{"formula": "CsSnIF2", "sg": "Pm, monoclinic", "xc": "r2SCAN + SOC", "VB spin splitting [meV]": 100, "valence-band spin-splitting strength α_v [eV Å]": 0.56, "conduction band spin-splitting energy [meV]": 24, "spin-splitting parameter α of the conduction band [eV Å]": 0.62}
{"formula": "Y(CO3)(OH)", "sg": "P212121", "xc": "r2SCAN + SOC", "VB spin splitting [meV]": 0.00, "conduction band spin-splitting energy [meV]": 7}